[r²SCAN] β-Si3N4, Y substituting for Si, most stable geometry for each charge state (remark: not checked against measurements): E(0/-1) - E_VBM = 0.21 eV, pressure coefficient of ε(0/-1) − E_V = 1 meV/GPa, d[E_C − ε(0/-1)]/dP = 13 meV/GPa
[harmonic transition-state theory on optB88-vdW//rev-vdW-DF2] CCHCHCHC(C)CHC(a) → CCHC(C)CHCHCC(a) + H(a) on the Ru(0001) surface with a preadsorbed oxygen density of 3.9 atoms/nm², surface cell area 1.02 nm² (remark: the same calculation in rev-vdW-DF2 missed its lab check on clean surfaces' barriers; the layer rearranges into a higher form than its reference, and a lower one may exist): log10 k_b (s⁻¹ per site, unit coverages) at 300 °C = 7.3
[optB88-vdW//r2SCAN+rVV10] pristine Pt(111), reaction EtOH → OEt* + H* (by O-H scission; EtOH = ethanol), 1.07 nm² supercell (remark: r2SCAN+rVV10 missed its lab check on barriers; its electronic state is in doubt): E_a from the adsorbed state = 0.85 eV, transition-state level, with the zero of energy at the separated reactants = 0.15 eV
[HSE06 ΔSCF on r2SCAN+rVV10 geometries] (101) surface of α-cristobalite SiO2 with a single-silanol density of 4.9 nm⁻², F atom (bonded to Si of the surface) of reacted F2 (split into F (on Si) and FHO (with OH from the slab, with no bond to the surface)), adsorbate coverage of 0.61 per nm² (remark: its lab check passed, but had no case like this; other products may be lower): binding energy E_b of the fluorine 1s level with respect to the vacuum level of the surface without adsorbates (calibrated to one measured line) = 692.40 eV
[r2SCAN-D4/SMD//B3LYP-D4 with no outer waters] solution-phase reaction H4SiO4 + [SiO2(OH)2]²⁻ → H2O + [SiO(H2SiO4)(OH)2]²⁻ (solvent: water), ligand, in any protonation state: silicate (remark: not checked against measurements, and ωB97M-V/SMD's mean absolute error on binding constants is 8.1 log units): log K value for the reaction at 25 °C = 10.7
[ωB97M-V/SMD//B3LYP-D4 with no outer waters] aqueous conversion of [Zn(C8H4O4)(H2O)5] (octahedral, singlet, ligand bound by 1 carboxyl O) to [Zn(C8H4O4)(H2O)4] (trigonal bipyramidal, singlet, ligand bound by 1 carboxyl O), balanced by liquid water; ligand, in any protonation state: phthalate (remark: not checked against measurements): ΔG°(25 °C) = 11.7 kJ/mol
[r²SCAN] amorphous InGaZnO4 of low density (4.75 g/cm³), In atom (bonded to 5 O at 2.08 to 2.31 Å), defect-free, quenched sample 4 (remark: such values missed their lab check, which had only other elements; a learned potential made the glass): ¹¹⁵In quadrupolar coupling constant C_Q = 285 MHz, asymmetry parameter η of the electric field gradient tensor = 0.57
[r²SCAN] diamond cubic Si (space group Fd-3m), Se on Si's site next to interstitial F, charge +1, C1 symmetry, atom: the defect's F, with 1 Si as neighbours: single-atom spring constant k_max along the stiffest direction with all other atoms clamped = 31.1 eV/Å², intermediate principal value of the onsite force-constant tensor Φ_ii (all other atoms clamped) = 1.17 eV/Å², minimum principal value of the onsite force-constant tensor Φ_ii (all other atoms clamped) = 0.72 eV/Å²
[r2SCAN+rVV10] Pca2_1 ZrO2 (010) slab in vacuum (5 cation layers), bulk P ∥ c, clean slab (remark: this method missed its lab check; it may have no barrier to the lower form; only metastable): (d_1,2 − d_bulk)/d_bulk for cation planes numbered from the face with higher E_vac = 10.4 %, (d_2,3 − d_bulk)/d_bulk for cation planes numbered from the face with higher E_vac = -1.5 %, (d_3,4 − d_bulk)/d_bulk for cation planes numbered from the face with higher E_vac = 8.0 %, (d_4,5 − d_bulk)/d_bulk for cation planes numbered from the face with higher E_vac = -1.5 %
[r2SCAN+rVV10] antipolar Pbca HfO2 (011) slab in vacuum (8 cation layers), planes indexed using lattice constants 10.0, 5.2, 5.0 Å, after adsorption of 3 H2O on each face of the 72 Å² cell (remark: not checked against measurements): average net cation charge from Bader analysis in cation layer 1 from the surface, mean of both surfaces = 2.64 e, average net cation charge from Bader analysis in cation layer 2 from the surface, mean of both surfaces = 2.66 e, average net cation charge from Bader analysis in cation layer 3 from the surface, mean of both surfaces = 2.66 e, average net cation charge from Bader analysis in cation layer 4 from the surface, mean of both surfaces = 2.66 e
[ωB97X-D3(BJ)] gaseous LuBr2, name: lutetium dibromide: harmonic normal-mode frequency no. 1 of 3 counted from the lowest = 34 cm-1, harmonic normal-mode frequency no. 2 of 3 counted from the lowest = 224 cm-1, harmonic normal-mode frequency no. 3 of 3 counted from the lowest = 259 cm-1
[r²SCAN] 4H-SiC (space group P63mc), interstitial C, total spin moment of 2 μB in the 0 charge state and 1 μB in the -1 charge state, with a metastable structure in the 0 charge state (remark: such energies were too low in their lab check): vertical optical ionization energy, electron to the conduction band, initial charge state -1 = 1.50 eV, vertical optical emission energy, defect to valence band, charge -1 before capture = 1.10 eV